trigonal NbTaMgRa₃O₉ in No. 156
functional: r²SCAN
average electron effective mass: 1.20 mₑ

monoclinic GaBiY₂S₆ in No. 11
functional: r2SCAN+rVV10
average electron effective mass: 0.73 mₑ